Calculated properties

Crystal & Case & Method & Magnetic moment within the fragment of 1 Ru and 1 Cl's atomic spheres (at 15.32 fs) [μB] & Magnetic moment within the fragment of 1 Ru and 1 Cl's atomic spheres (at 31.47 fs) [μB] & Magnetic moment within the fragment of 1 Ru and 1 Cl's atomic spheres (at 48.91 fs) [μB] & Magnetic moment within the fragment of 1 Ru and 1 Cl's atomic spheres (at 69.03 fs) [μB] & Magnetic moment within the fragment of 1 Ru and 1 Cl's atomic spheres (at 88.5 fs) [μB] & Magnetic moment within the fragment of 1 Ru and 1 Cl's atomic spheres (at 119.14 fs) [μB] \\
\hline
initially bare Ru(0001), then modified (added Cl: 4.0 per nm²) & recoil ejection of RuCl from the surface, kick along the outward normal to the group fragment of 1 Ru and 1 Cl as a whole with ligands that it shared with its neighbours, which has 9 Ru-Ru and 2 Cl-Ru bonds to the surface and whose Ru lies 1.95 Å below the highest atom, 0.76 nm² cell at 0 K, one trajectory after a recoil of 9.425 eV & r2SCAN molecular dynamics & 0.00 & 2.20 & 2.70 & 2.94 & 3.15 & 3.28 \\